Crystal & Symmetry & System & Method & Result \\
\hline
hexagonal Li2Ca3S4 & P63mc & - & r²SCAN & magnetization M 0.00 μ_B/atom \\
ATS-BPO4 (470 K, 1 bar) & - & adsorptive: pure SF6 & our DFT code (PBE-D4) & barrier to molecular transport through the crystal 0.263 RT \\
monoclinic TlAsSe2 & P21 & - & HSE & calculated electronic band gap 1.57 eV \\
Tl displaced from its lattice site in GaAs at +1% strain & - & - & VASP (LDA) & critical electron energy for knock-on displacement 647 keV; EFP 5.00 eV; return barrier 0.195 eV; volume change due to lattice relaxation around the pair -1.47 Å^3 \\